Simulation summary

ωB97X-D3(BJ) gives the transition state of the gas-phase protolysis Ti(CH3)Cl3 + HN(CH3)2 → Ti(N(CH3)2)(CH3)Cl2 + HCl (singlet path) a d(Ti–Cl) of the breaking bond of 3.23 Å, a Ti–Cl Mayer BO (bond being broken) of 0.21, a d(H–N) of the breaking bond of 1.44 Å, a H–N Mayer BO (bond being broken) of 0.23, an incipient Ti–N bond distance of 1.92 Å and a Mayer bond order of the forming Ti-N bond of 0.88.
ωB97X-D3(BJ) predicts that the reactant complex of the gas-phase ligand exchange Ti(N(CH3)2)2Cl2 + AlH3 → TiH(N(CH3)2)2Cl + AlH2Cl (singlet) has a r(Ti–Cl) of the scissile bond of 2.23 Å, a bond order (Mayer) of the Ti–Cl bond broken on going from reactants to products of 1.15, a r(Al–H) of the scissile bond of 1.68 Å, a bond order (Mayer) of the Al–H bond broken on going from reactants to products of 0.53, a Ti-H bond distance (bond that forms during the reaction) of 1.92 Å and a Ti-H Mayer bond order (bond formed by the reaction) of 0.42.
ωB97X-D3(BJ) predicts that the reactant complex of the gas-phase protolysis Ti(N(CH3)2)2Cl2 + CH3OH → Ti(N(CH3)2)2(CH3O)Cl + HCl (singlet) has a r(Ti–Cl) of the scissile bond of 2.30 Å, a bond order (Mayer) of the Ti–Cl bond broken on going from reactants to products of 0.94, a r(H–O) of the scissile bond of 0.97 Å, a bond order (Mayer) of the H–O bond broken on going from reactants to products of 0.93, a Ti-O bond distance (bond that forms during the reaction) of 2.33 Å and a Ti-O Mayer bond order (bond formed by the reaction) of 0.26.